First-principles data

transition-state theory on HSE06-D3(BJ)//r2SCAN+rVV10 predicts that the reaction SiH3CH3(g) → SiH2CH3* + H* (dissociative adsorption; SiH2CH3 goes to the Si atom and H to the Ge atom) at the two atoms of one dimer (bare Si and bare Ge) on clean Si$_{0.5}$Ge$_{0.5}$(001)-(2×1) strained to Si (−2.0%) (2.36 nm² supercell) (remark: r2SCAN+rVV10 missed its lab check on barriers; one random arrangement of the alloy) has a log₁₀ of the rate of crossing the barrier from the gas, per free site, in s⁻¹, at p = 1 Torr and T = 400 °C of 1.9, a log₁₀ of the rate of crossing the barrier from the gas, per free site, in s⁻¹, at p = 1 Torr and T = 600 °C of 2.0, a log₁₀ of the rate of crossing the barrier from the gas, per free site, in s⁻¹, at p = 1 Torr and T = 800 °C of 2.1, a log₁₀ of the rate of crossing the barrier from the gas, per free site, in s⁻¹, at p = 1 Torr and T = 1000 °C of 2.1, a log10 of the surface reaction rate constant in s⁻¹, starting from the adsorbed state, at 400 °C of 8.0 and a log10 of the surface reaction rate constant in s⁻¹, starting from the adsorbed state, at 600 °C of 8.9.

transition-state theory on HSE06-D3(BJ)//r2SCAN+rVV10 with a CCSD(T) cluster correction predicts that the etch step (*CH2)(*O)2SiF + H2O(g) → (*CH2)(*O)SiF(OH) + *OH (H2O breaking the Si-O back bond; CH2 in place of one of the site's O neighbours) on (101)-oriented α-cristobalite SiO$_{2}$ with 4.9 single surface silanol groups per square nanometer (cell area 1.63 nm²) (remark: r2SCAN+rVV10 missed its lab check on barriers; a higher saddle may lie on the way) has a base-10 logarithm of the reaction rate in s⁻¹ per unoccupied site, starting from the gaseous reactant at 1 Torr and 25 °C of -20.6, a base-10 logarithm of the reaction rate in s⁻¹ per unoccupied site, starting from the gaseous reactant at 1 Torr and 250 °C of -11.1, a base-10 logarithm of the reaction rate in s⁻¹ per unoccupied site, starting from the gaseous reactant at 1 Torr and 600 °C of -6.0, a log10 k (k in s⁻¹, reaction from the adsorbed state, 25 °C) of -19.7, a log10 k (k in s⁻¹, reaction from the adsorbed state, 250 °C) of -6.3 and a log10 k (k in s⁻¹, reaction from the adsorbed state, 600 °C) of 0.7.

transition-state theory on HSE06-D3(BJ)//r2SCAN+rVV10 predicts that the etch step (*Si)3Si(CH3) + H2O(g) → (*Si)3Si(OH) + CH4(g) (H2O replacing CH3) on Si(111), with one CH3 on each top Si atom (1.15 nm² cell) (remark: r2SCAN+rVV10 missed its lab check on barriers) has a log10 of the rate per vacant site in s⁻¹ for barrier crossing from the gas phase, 1 Torr and 25 °C of -43.6, a log10 of the rate per vacant site in s⁻¹ for barrier crossing from the gas phase, 1 Torr and 250 °C of -24.0 and a log10 of the rate per vacant site in s⁻¹ for barrier crossing from the gas phase, 1 Torr and 600 °C of -13.4.

transition-state theory on rev-vdW-DF2//r2SCAN+rVV10 gives the etch step (*N)2(*NH)SiF + FNO(g) → (*N)2SiF2 + *NH(NO) (FNO breaking the Si-N back bond (to *NH)) on β-Si$_{3}$N$_{4}$(0001) surface with 6.0 NH$_{2}$ and 6.0 NH groups per nm² (1.50 nm² supercell) (remark: r2SCAN+rVV10 missed its lab check on barriers; a lower path may exist) a log10 of the rate per vacant site in s⁻¹ for barrier crossing from the gas phase, 1 Torr and 25 °C of -21.2, a log10 of the rate per vacant site in s⁻¹ for barrier crossing from the gas phase, 1 Torr and 250 °C of -12.1, a log10 of the rate per vacant site in s⁻¹ for barrier crossing from the gas phase, 1 Torr and 600 °C of -7.1, a log10 of the surface reaction rate constant in s⁻¹ at 25 °C, from the adsorbed state of -14.2, a log10 of the surface reaction rate constant in s⁻¹ at 250 °C, from the adsorbed state of -3.5 and a log10 of the surface reaction rate constant in s⁻¹ at 600 °C, from the adsorbed state of 2.2.

transition-state theory on HSE06-D3(BJ)//r2SCAN+rVV10 predicts that the reaction SiH3Cl(g) → SiH2Cl* + H* (dissociative adsorption) at the two atoms of one dimer (bare Ge and bare Ge) on adsorbate-free Ge(001)-(2×1) (2.56 nm² supercell) (remark: r2SCAN+rVV10 missed its lab check on barriers) has a log₁₀ of the rate of crossing the barrier from the gas, per free site, in s⁻¹, at p = 1 Torr and T = 300 °C of 1.5, a log₁₀ of the rate of crossing the barrier from the gas, per free site, in s⁻¹, at p = 1 Torr and T = 400 °C of 1.6, a log₁₀ of the rate of crossing the barrier from the gas, per free site, in s⁻¹, at p = 1 Torr and T = 500 °C of 1.7, a log10 of the surface reaction rate constant in s⁻¹, starting from the adsorbed state, at 300 °C of 8.3, a log10 of the surface reaction rate constant in s⁻¹, starting from the adsorbed state, at 400 °C of 8.8 and a log10 of the surface reaction rate constant in s⁻¹, starting from the adsorbed state, at 500 °C of 9.3.